{"compound": "C", "space_group": "Fd-3m", "system": "Be on C's site next to Mg on C's site, charge 0, spin 1, about C3v symmetry, nucleus: C with 4 C at 1.51 to 1.55 Å, 1.51 Å from the atom with the most spin, mean of 6 alike", "method": "r2SCAN on HSE06 geometries", "remark": "in a test radical the isotropic part was over 25% off the all-electron value", "isotropic ¹³C hyperfine coupling a [MHz]": -4.64, "axial ¹³C hyperfine coupling b (A∥ = a + 2b) [MHz]": 1.51}
{"compound": "4H-carborundum", "space_group": "P6₃mc, #186", "system": "defect pair of B replacing Si and Be replacing Si (B_Si–Be_Si), 4H polytype, charge 0, spin 1/2, on the hexagonal site of Si and the hexagonal site of Si, about C1 symmetry, nucleus: C with 1 Be at 1.82 Å and 3 Si at 1.86 to 1.87 Å, with the most spin", "method": "r2SCAN on HSE06 geometries", "remark": "the cell is far too small for this state; in a test radical the isotropic part was over 25% off the all-electron value", "isotropic ¹³C hyperfine coupling a [MHz]": 10.9, "axial ¹³C hyperfine coupling b (A∥ = a + 2b) [MHz]": 7.70}